DFT results

wurtzite GaN (space group P63mc), F on N's site next to a vacancy of Ga, charge +1, spin 1, about Cs symmetry, nucleus: Ga with 4 N at 1.93 to 1.95 Å, 1.93 Å from the atom with the most spin, mean of 2 alike; DD-PBE0 on HSE06 geometries (remark: the ground state is unsure; the isotropic part lacks core polarization); isotropic hf interaction constant a of ⁶⁹Ga -48.3 MHz; ⁶⁹Ga anisotropic hyperfine parameter b (A∥ = a + 2b) 0.39 MHz